{"formula": "ZnMg2O3", "sg": "P-3m1, no. 164", "xc": "rigid-ion Morse (force field)", "lowest Γ-point phonon frequency excluding acoustic modes (imaginary reported as negative) [cm-1]": 157.4}